Computed values

According to r2SCAN meta-GGA, a Zn atom (bonded to 4 O; 2.91 Å from the defect) at interstitial H (charge +1; as a hydroxyl; nearest metals Zn at 2.5 Å, Ga at 2.5 Å, In at 2.6 Å, Zn at 2.6 Å and In at 2.9 Å) in non-crystalline InGaZnO₄ (remark: not checked against measurements; a learned potential made the glass; includes a lasting rearrangement of the glass; without the cell's charged background, about 0.2 eV higher per unit of positive charge; with the core hole its sign may differ) has an initial-state Zn 1s binding-energy shift (relative to its element's mean in the defect-free film) of 0.51 eV and an initial-state Zn 1s binding-energy shift (relative to the same atom without the defect) of 0.04 eV.